Simulation summary

## ZrHfCu in P4/nmm
MS2 results
density of states within about 0.2 eV of the Fermi level: 0.574 states/eV per atom